First-principles data

| compound | theory | remark | result |
|---|---|---|---|
| I4/mmm Sr2TiO4(001) on I-4 ZnGa2Se4(100) | r2SCAN+rVV10 with HSE06 band edges | - | valence band discontinuity ΔE_v (positive if higher in Sr2TiO4) 1.19 eV; conduction band discontinuity ΔE_c (positive if higher in Sr2TiO4) 2.29 eV |
| Sr3SiO5(110)/hexagonal MoS2(0001) junction | r2SCAN+rVV10 with HSE06 band edges | - | valence band discontinuity ΔE_v (positive if higher in Sr3SiO5) 0.10 eV; conduction band discontinuity ΔE_c (positive if higher in Sr3SiO5) 4.26 eV |
| AgGaTe2(101)/ZnO(11-20) junction | r2SCAN+rVV10 with HSE06 band edges | - | valence band discontinuity ΔE_v (positive if higher in AgGaTe2) 1.53 eV; conduction band discontinuity ΔE_c (positive if higher in AgGaTe2) 0.07 eV |
| TbNiSb(110)/Ba3P4(100) junction | r2SCAN+rVV10 with HSE06 band edges | 4f levels left out | valence band discontinuity ΔE_v (positive if higher in TbNiSb) 0.44 eV; conduction band discontinuity ΔE_c (positive if higher in TbNiSb) -0.18 eV |